First-principles data

LaTi2Al20 (space group Fd-3m) was studied in r2SCAN meta-GGA, where its ⟨V<sub>Bader</sub>⟩(La) equals 21.4 Å^3, its ⟨V<sub>Bader</sub>⟩(Ti) equals 11.4 Å^3 and its ⟨V<sub>Bader</sub>⟩(Al) equals 17.5 Å^3.
Within r2SCAN meta-GGA, trigonal AgNbTeO<sub>6</sub> (space group P-31c, no. 163) is found to have an electron effective mass in the ab plane of 0.52 mₑ and an electron effective mass along c of 6.1 mₑ.
Within r²SCAN+rVV10, monoclinic Ba<sub>6</sub>P<sub>2</sub>NBr<sub>3</sub> (space group C2/m, no. 12) is found to have a ⟨V<sub>Bader</sub>⟩(Ba) of 29.2 Å^3, a ⟨V<sub>Bader</sub>⟩(P) of 41.5 Å^3, a ⟨V<sub>Bader</sub>⟩(N) of 23.6 Å^3 and a ⟨V<sub>Bader</sub>⟩(Br) of 42.5 Å^3.
Within r2SCAN meta-GGA, hexagonal PtV<sub>4</sub>S<sub>8</sub> (space group P6<sub>3</sub>/mmc, no. 194) is found to have an average QTAIM charge of Pt of 0.42 e, an average QTAIM charge of V of 1.43 e and an average QTAIM charge of S of -0.77 e.
Within r2SCAN meta-GGA, La2Pd2Al (space group C2/c) is found to have an interband contribution to ε<sub>2</sub> at 3 eV of 8.6 and an interband contribution to ε<sub>2</sub> at 5 eV of 7.6.
monoclinic Ti<sub>2</sub>RhSi<sub>2</sub> (space group C2/m, no. 12) was studied in r2SCAN meta-GGA, where its maximum ρλ over the transport axes equals 24.2 ×10⁻¹⁶ Ω m².
Within r²SCAN+rVV10, CsCaI2Br (space group P4/mmm) is found to have a calculated bandgap of 4.25 eV.
Within r2SCAN meta-GGA, monoclinic Ba<sub>8</sub>Ca<sub>2</sub>Mg (space group C2/m, no. 12) is found to have a compression modulus of 10 GPa.
Within r²SCAN+rVV10, LiTl2RuCl6 (space group P-3m1) is found to have a highest spin moment in any atom-centred sphere of 0.72 μ_B.
Cs2 O12 Ru3 U1 (space group No. 166) was studied in r2SCAN meta-GGA, where its NN Ru–O separation equals 1.89 Å, its NN U–O separation equals 2.07 Å and its NN Cs–O separation equals 3.21 Å.
tetragonal Cs<sub>3</sub>Pb<sub>2</sub>Cl<sub>7</sub> (space group I4/mmm, no. 139) was studied in r²SCAN+rVV10, where its density of states effective mass for electrons equals 0.93 mₑ, its effective density of states in the conduction band at 300 K equals 2.3e+19 per cm³, its energy separation between the two lowest conduction bands equals 0.00 eV, its hole effective mass equals 0.38 mₑ, its hole DOS effective mass equals 0.82 mₑ and its valence band effective density of states N<sub>v</sub> at 300 K equals 1.9e+19 per cm³.
triclinic Ta<sub>2</sub>NbMn<sub>9</sub> (space group P1, no. 1) was studied in r2SCAN meta-GGA, where its G equals 96.6 GPa, its Young modulus equals 219 GPa, its ν equals 0.14, its ρ equals 9.34 g/cm³, its bulk modulus of elasticity equals 100 GPa and its Ranganathan–Ostoja-Starzewski anisotropy index equals 0.07.